Computed values

* Sb2OSeS (space group No. 12): HSE06+D3 formation energy -0.6 eV/atom
* AgAuAs$_{2}$Te$_{2}$ (space group Cc, monoclinic): r²SCAN+rVV10 formation energy 0.0 eV/atom
* chalcopyrite MgSnAs$_{2}$ (space group I$\bar{4}$2d, tetragonal): r²SCAN+rVV10 formation energy -0.4 eV/atom
* NiPS (space group Pbcn, orthorhombic): HSE06+D3 formation energy -0.6 eV/atom
* PtSnO$_{4}$ (space group P2$_{1}$2$_{1}$2, orthorhombic): r2SCAN formation energy -1.2 eV/atom
* Ba$_{12}$CoHf$_{10}$NbO$_{36}$ (space group R3m, rhombohedral), spin-restricted: r²SCAN+rVV10 formation energy -3.6 eV/atom
* AgGaSnSiP$_{4}$ (space group Pc, monoclinic): r2SCAN formation energy -0.2 eV/atom
* Mn$_{2}$B$_{2}$H (space group I4$_{1}$/amd, tetragonal): r2SCAN formation energy -0.1 eV/atom
* AlBO$_{3}$ (space group C2/c, monoclinic): r²SCAN+U formation energy -3.0 eV/atom
* SnICl (space group Pmn21): rev-vdW-DF2 formation energy -0.8 eV/atom
* Na$_{2}$MgSnS$_{4}$ (space group P2/m, monoclinic): r²SCAN+rVV10 formation energy -1.2 eV/atom
* TlPuO4 (space group P21/c): r2SCAN formation energy -2.0 eV/atom
* Sn$_{3}$Ge (space group P$\bar{4}$m2, tetragonal): r²SCAN+rVV10 formation energy 0.0 eV/atom
* TaAs (space group P-6m2): r²SCAN+rVV10 formation energy -0.7 eV/atom
* Pb$_{5}$Te (space group Imm2, orthorhombic): r2SCAN formation energy 0.0 eV/atom
* IrPt3Cu4As (space group Amm2): r2SCAN formation energy -0.1 eV/atom
* BaBi$_{2}$OF$_{10}$ (space group P1, triclinic), spin-restricted: r²SCAN+rVV10 formation energy -2.4 eV/atom
* Ca4Mg13Al12 (space group I-43m): r2SCAN formation energy -0.1 eV/atom
* SrPt$_{2}$As$_{2}$ (space group Pbcn, orthorhombic): HSE06 formation energy -0.9 eV/atom
* TlTbTe2 (space group R-3m): r²SCAN+rVV10 formation energy -1.2 eV/atom
* Li$_{5}$Sn$_{2}$Bi (space group P4/mmm, tetragonal): r²SCAN+rVV10 formation energy -0.4 eV/atom
* HfTi3N4 (space group Pm-3m): r2SCAN formation energy -1.9 eV/atom
* Hf$_{3}$(CN$_{2}$)F$_{10}$ (space group C2/m, monoclinic): r²SCANh formation energy -3.3 eV/atom
* YBiTe$_{3}$ (space group Fddd, orthorhombic): HSE06 formation energy -0.9 eV/atom